First-principles data

α-cristobalite SiO2(101) surface with 4.9 single silanols/nm², etch step (*O)3TiF + HF(g) + H2O(g) → (*O)2TiF2···*OH + H2O(g) (HF adding across the Ti-O back bond, with H2O as the proton's relay; Ti in place of the reacting Si atom), in-plane cell area of 1.63 nm² by rev-vdW-DF2//r2SCAN+rVV10 (remark: not checked against measurements; a better way to the gas may need less) -> desorption energy of the gaseous product 0.80 eV